Computed values

r2SCAN on HSE06 geometries run on cubic In2O3, mercury-on-indium substitution, charge 0, spin 1/2, on the In site with 6 O at a mean 2.19 Å, about C2 symmetry, nucleus: In with 6 O at 2.13 to 2.23 Å, 2.21 Å from the atom with the most spin, mean of 2 alike (remark: the isotropic part lacks core polarization) finished: isotropic hyperfine coupling constant a_iso for ¹¹⁵In = -36.9 MHz, b(¹¹⁵In) (A∥ = a + 2b) = 1.07 MHz
PBEsol on HSE06 geometries run on zinc-blende InP (F-43m), P on In's site next to P on In's site, charge -1, spin 1/2, about C1 symmetry, nucleus: In with 4 P at 2.56 to 2.57 Å, 4.45 Å from the atom with the most spin (remark: this charge is never the stable one; the isotropic part lacks core polarization) finished: isotropic hyperfine coupling constant a_iso for ¹¹⁵In = 109 MHz, b(¹¹⁵In) (A∥ = a + 2b) = 7.50 MHz